First-principles data

hexagonal boron nitride, Be<sub>B</sub>-Be<sub>B</sub> pair, at the measured lattice, charge +1, spin 3/2, about C1 symmetry, nucleus: Be with 3 N at 1.54 to 1.58 Å, part of the defect, 1.58 Å from the atom with the most spin by HSE => principal ⁹Be hyperfine coupling smallest in magnitude 1.10 MHz, principal hyperfine value of Be-9, middle in magnitude 2.60 MHz, principal hyperfine value of Be-9, largest in magnitude 3.02 MHz
β-gallium sesquioxide, Ge<sub>Ga</sub>-Be<sub>Ga</sub> pair, charge +1, spin 1/2, on the Ga site with 4 O at a mean 1.84 Å and the Ga site with 4 O at a mean 1.84 Å, about C1 symmetry, nucleus: Be with 4 O at 1.60 to 1.90 Å, part of the defect, 1.9 Å from the atom with the most spin by HSE => principal ⁹Be hyperfine coupling smallest in magnitude 0.22 MHz, principal hyperfine value of Be-9, middle in magnitude 3.57 MHz, principal hyperfine value of Be-9, largest in magnitude 3.72 MHz